Computed values

| crystal | symmetry | case | method | lowest zone-center optical phonon frequency (negative if imaginary) [cm-1] |
|---|---|---|---|---|
| cubic intermetallic PdIn | Pm-3m, cubic | -0.5% strain applied along the [001] axis | PBEsol | 144.6 |
| monoclinic HfSn2GeAs4 | Cm, monoclinic | - | PET-OMAD-S (machine-learned potential) | -54.48 |
| Ba2Si | Fm-3m | - | r²SCAN | 77.18 |
| rhombohedral ordered MgZr0.5Ti0.5S3 | R3, rhombohedral | -2% strain applied along the [11-20] axis | PBE | 89.76 |